First-principles data

Compound & Symmetry & Theory & Result \\
\hline
LiMoS$_2$ & P$\bar{1}$ & DFT (r2SCAN) & C$_{45}$ 0.3 GPa; C$_{46}$ -5.6 GPa; C$_{56}$ -0.9 GPa \\
NdNbO4 & C2/c & DFT (r2SCAN) & C$_{46}$ 6.5 GPa \\
Ag$_2$Al$_2$Te$_3$Se & C2 & r2SCAN+rVV10 & C$_{46}$ -0.9 GPa \\
Sr$_2$IrIn$_6$ & P$\bar{3}$m1 & DFT (r2SCAN) & C$_{11}$ 70.5 GPa; C$_{12}$ 28.4 GPa; C$_{13}$ 47.4 GPa; C$_{33}$ 86.9 GPa; C$_{44}$ 20.5 GPa; C$_{14}$ 1.0 GPa \\